{"compound": "CuBa2B6O12", "space_group": "R-3, #148", "method": "PBEsol", "density [g/cm³]": 4.188, "mean distance to the nearest neighbour [Å]": 1.520, "lattice constant a [Å]": 7.044, "lattice constant c [Å]": 16.47, "mean distance from the Cu site to its 6 nearest neighbours [Å]": 2.122}
{"compound": "GaAl2BP4", "space_group": "Pmm2", "method": "LDA", "volume [Å³ per atom]": 17.6}
{"compound": "MnK2Si3O9", "space_group": "R3, #146", "method": "r2SCAN", "net moment [μB per atom]": 0.20}
{"compound": "VHfGe2", "space_group": "R-3m, #166", "method": "PET-OMat-S (machine-learned potential)", "energy of formation [eV per atom]": -0.24}
{"compound": "MgCu", "space_group": "Pm-3m, #221", "system": "+0.75% shear strain between [001] and [110]", "method": "EAM (force field)", "lowest optical phonon at the zone centre (negative if imaginary) [cm⁻¹]": 256.1}
{"compound": "CoCu3Al3", "space_group": "R3m", "system": "-1.2% biaxial strain in the (0001) plane", "method": "PBEsol", "net moment [μB per atom]": 0.07}
{"compound": "Pb3Co2Ge4O14", "space_group": "P1", "method": "PBE+U", "lattice constant a [Å]": 4.943, "lattice constant b [Å]": 8.636, "lattice constant c [Å]": 8.643}
{"compound": "ReMoS2Se2", "space_group": "P-6m2, #187", "system": "+0.5% biaxial strain in the (0001) plane", "method": "r2SCAN+D3(BJ)", "strain normal to the (0001) plane [%]": -0.432}
{"compound": "HfPbO2S", "space_group": "Pmm2, #25", "system": "at 8 GPa", "method": "HSE06@PBE", "calculated band gap [eV]": 1.83}
{"compound": "Sb3GaAs4", "space_group": "R3m", "method": "r2SCAN", "volume [Å³ per atom]": 34.0}
{"compound": "Ge2Sb2Te5", "space_group": "Cm, #8", "system": "+2% biaxial strain in the (001) plane", "method": "CHGNet 0.3.0 (machine-learned potential)", "volume [Å³ per atom]": 31.9}
{"compound": "NbO2", "space_group": "C2/m", "system": "+2.25% biaxial strain in the (001) plane", "method": "PBE", "remark": "doubtful: the average over energy may be far from the value at the Fermi level itself, and can even change the other way", "density of states within about 0.4 eV of the Fermi level [states/eV per atom]": 0.320}
{"compound": "NbWSe2Te2", "space_group": "P3m1, #156", "method": "PBEsol", "remark": "doubtful: it includes the strain energy of another functional's geometry", "energy of formation [eV per atom]": -0.46}
{"compound": "BAlSb2", "space_group": "P-4m2", "method": "PBE0", "calculated smallest direct gap [eV]": 1.263}
{"compound": "Bi2Mg2Ca", "space_group": "P-3m1, #164", "system": "+1.5% uniaxial strain along [0001]", "method": "PET-MAD-S 1.6 (machine-learned potential)", "lowest optical phonon at the zone centre (negative if imaginary) [cm⁻¹]": 57.14}
{"compound": "TiHfPb2O6", "space_group": "Fm-3m, #225", "system": "+2.4% uniaxial strain along [110], other dimensions held", "method": "mBJ", "remark": "doubtful", "hole mass (harmonic mean over directions) [m_e]": 0.570}
{"compound": "AlGa3P4", "space_group": "Amm2, #38", "system": "at 4.5 GPa", "method": "LDA", "hole mass (harmonic mean over directions) [m_e]": 0.247}
{"compound": "NbLiSe3", "space_group": "R3c, #161", "method": "SevenNet-0+D3(BJ) (machine-learned potential)", "energy of formation [eV per atom]": -0.77}
{"compound": "CuSnO3", "space_group": "R32", "method": "MACE-MPA-0 (machine-learned potential)", "remark": "without LO-TO splitting", "top optical phonon [cm⁻¹]": 582}
{"compound": "AlPN2", "system": "two-dimensional crystal, +0.8% biaxial strain in its plane", "method": "HSE06", "ionization potential [eV]": 6.63}
{"compound": "Zn3HgS4", "space_group": "P3m1, #156", "method": "LDA", "hole mass (harmonic mean over directions) [m_e]": 0.364}
{"compound": "Hg4Sb", "space_group": "R-3m, #166", "system": "at 3 GPa", "method": "MACE-MPA-0 (machine-learned potential)", "volume [Å³ per atom]": 24.8}
{"compound": "Si5C4Ge", "space_group": "Imm2", "system": "-1.5% biaxial strain in the (001) plane", "method": "PET-OMat-S (machine-learned potential)", "energy relative to the unstrained cell [meV/atom]": 5.350, "mean in-plane stress, positive in tension [GPa]": -4.889}
{"compound": "VTi2ZrSi4", "space_group": "Pmmm, #47", "system": "at 6 GPa", "method": "r2SCAN", "longest distance from Si to its first shell of neighbours [Å]": 2.917, "change in volume [%]": -4.059}